We ran HSE06 on r2SCAN geometries on an O atom (bonded to 1 In, 2 Ga and 1 Zn at 1.94 to 2.36 Å) in amorphous multicomponent oxide with In, Ga and Zn cations in a mole ratio of 2:2:1 (defect-free, quenched sample 4) (remark: such values missed their lab check; a learned potential made the glass) and found that its ¹⁷O QCC (C_Q) is 3.64 MHz.

We ran LDA on r2SCAN+rVV10 geometries on a free-standing (001) film of 8 cation layers cut from monoclinic (P21/c) HfO2 (in-plane lattice relaxed, with areas as cut, bare) (remark: not checked against measurements) and found that its surface formation energy (mean of both faces) is 1.82 J m⁻², its excess energy over the monoclinic bulk crystal (space group P21/c) is 373.8 meV per cation and its absolute vacuum-level difference between the two surfaces is 0.00 eV.

We ran DFT (PBEsol) on the phosphorus-containing Σ = 3 (112)[1$\bar{1}$0] symmetrical tilt boundary in face-centred cubic Cu (1.6 solute atoms per nm²) (remark: the same calculation in r2SCAN missed its lab check) and found that its strongest-binding-site segregation energy, relative to the most stable site in bulk Cu (negative if bound) is -0.33 eV.

When an O atom (neighbours Ga at 1.83 Å (which has 3 O), Ga at 2.04 Å (5 O), In at 2.17 Å (5 O), Zn at 2.39 Å (5 O); 3.08 Å from the defect) at an O vacancy (charge +1; the missing O was bonded to 2 Ga and 1 Zn; nearest metals Ga at 1.7 Å, Ga at 1.8 Å, Zn at 2.6 Å, Zn at 3.2 Å and Ga at 3.3 Å) in amorphous multicomponent oxide with In, Ga and Zn cations in a mole ratio of 1:3:6 is calculated with LAK on r2SCAN geometries (remark: not checked against measurements; a learned potential made the glass; this form is never the stable one in HSE06), the A$_{iso}$(¹⁷O) is -23.5 MHz, the principal value of A(¹⁷O) with the smallest magnitude is -10.5 MHz, the ¹⁷O hyperfine tensor eigenvalue of second-largest magnitude is -11.2 MHz and the largest-magnitude principal component of the oxygen-17 hyperfine interaction is -48.9 MHz.